compound, case, method, remark, result
a free-standing (111) film of 4 cation layers cut from polar orthorhombic (Pca21) HfO2, "polar axis c, 1×2 cell, with 1 × (O²⁻ added on the positive face and O²⁻ taken off on the negative face) per 90 Å² cell", r2SCAN+rVV10, not checked against measurements, "out-of-plane distance between metal-ion layers 1 and 2, numbered from the positively poled face 2.920 angstrom; out-of-plane distance between metal-ion layers 2 and 3, numbered from the positively poled face 2.936 angstrom; out-of-plane distance between metal-ion layers 3 and 4, numbered from the positively poled face 2.936 angstrom"
cleavage of CHCHCHCC* into CHCHCH* and C2* on PtSi(011) terminated by Si (axis convention b < a < c), -, harmonic transition-state theory on r2SCAN+rVV10//rev-vdW-DF2, the same calculation in rev-vdW-DF2 missed its lab check on barriers, "log₁₀(k_−1/s⁻¹), reverse step, per site with θ = 1 for each reacting adsorbate, T = 300 °C 2.3"
"unsupported monoclinic θ-Al₂O₃(100) film (C2/m, 8 cation layers)", "indexed on a 11.8 × 2.9 × 5.6 Å cell, bare", one-shot HSE06 on r2SCAN+rVV10 orbitals and geometries, not checked against measurements; the k-mesh can miss a band edge, bulk-referenced electron affinity (average of the two surfaces) 1.31 eV
aqueous [WO2(C3H3O4)2(H2O)], "octahedral, singlet, ligand bound by 3 carboxyl O, protonated at carboxyl O ×2; ligand, in any protonation state: malonate", B3LYP-D4/C-PCM with 12 explicit outer waters, a species often fell apart among outer waters, ⟨r(W–O_carboxyl)⟩ 2.050 angstrom; mean W=O distance 1.736 angstrom; mean W–O(aqua) distance 2.247 angstrom; number of hydrogen bonds accepted from the solute by outer-shell water molecules 3; H-bond count with outer waters (solute as acceptor) 6
Ge, "S_{Ge}, charge +1, 1 unpaired electron, no free-carrier scattering, 1e20 defects/cm³", HSE06 (partly with r2SCAN force constants) + T-matrix and Boltzmann transport, "the same calculation in r2SCAN missed its lab check on dopants that give free carriers; leaves out scattering by the defect's spin or reorientation; from a small supercell, whose images affect the defect strongly", average phonon-defect scattering rate at 0.5 THz 0.24 ns⁻¹; average phonon-defect scattering rate at 1 THz 5.2 ns⁻¹; average phonon-defect scattering rate at 1.5 THz 53 ns⁻¹; average phonon-defect scattering rate at 2 THz 87 ns⁻¹; average phonon-defect scattering rate at 3 THz 41 ns⁻¹; average phonon-defect scattering rate at 4 THz 24 ns⁻¹
wurtzite AlN with P on 8.33% of the anion sites, "stress-free, Al48P4N44 cell, single domain", r2SCAN, not checked against measurements, stiffness coefficient C11 365 GPa; stiffness coefficient C12 130 GPa; stiffness coefficient C13 95 GPa; stiffness coefficient C33 358 GPa; stiffness coefficient C44 109 GPa
"ZnO (hexagonal, P63mc) with 2.78% Y occupancy on the Zn site (1.2×10²¹ cm⁻³)", "periodic array of neutral dopants, at the undoped r2SCAN lattice, no spin-orbit coupling", r2SCAN, the same calculation in HSE06 missed its lab check, "Burstein–Moss shift ΔE_BM (undoped host, rigid bands, same electron concentration) 1.353 eV; optical effective mass of the undoped host in the rigid-band approximation at the same electron concentration 0.470 m_e; ħω_p (unscreened, undoped host in the RBA, equal electron density) 1.86 eV"
ZrO₂ (polar orthorhombic Pca2₁) doped with Zn on 3.12% of the cation sublattice and charge-balanced by vacancies on 1.56% of O sites, "(001) film at 0% biaxial strain, one quasi-random Zr31ZnO63 cell", PBEsol, not checked against measurements, a-axis length 5.251 angstrom; unit-cell parameter b 5.049 angstrom; c-axis length 5.083 angstrom